DFT results

crystal  symmetry  system  functional  remark  isotropic ⁶⁹Ga hyperfine coupling a [MHz]  axial ⁶⁹Ga hyperfine coupling b (A∥ = a + 2b) [MHz]
wurtzite GaN  P63mc  Ni on Ga's site, charge -1, spin 1, about C1 symmetry, nucleus: Ga with 4 N at 1.90 to 1.96 Å, 3.17 Å from the atom with the most spin  DFT-HSE06  the isotropic part lacks core polarization  12.0  0.97
β-gallium(III) oxide  -  gallium-site copper (Cu_Ga), charge 0, spin 1, on the Ga site with 6 O at a mean 2.00 Å, about Cs symmetry, nucleus: Ga with 4 O at 1.83 to 1.87 Å, 3.28 Å from the atom with the most spin  DFT-HSE06  the isotropic part lacks core polarization  -7.26  0.46